a single Ni adatom on Ta(110) under 3% of biaxial tension was studied in transition-state theory on PBEsol with r²SCAN+rVV10's prefactor (remark: not checked against measurements), where its Γ_hop per path in the easiest direction at 25 °C equals 850 s⁻¹, its Γ_hop per path in the easiest direction at 100 °C equals 62000 s⁻¹, its Γ_hop per path in the easiest direction at 250 °C equals 8.3e+06 s⁻¹ and its Γ_hop per path in the easiest direction at 400 °C equals 1.3e+08 s⁻¹. a single Hf adatom on the Al(111) surface was studied in transition-state theory on PBEsol with r²SCAN+rVV10's prefactor (remark: the same calculation in r2SCAN+rVV10 missed its lab check on barriers), where its Γ_hop per path in the easiest direction at 25 °C equals 2.5e+10 s⁻¹ and its Γ_hop per path in the easiest direction at 100 °C equals 5.4e+10 s⁻¹.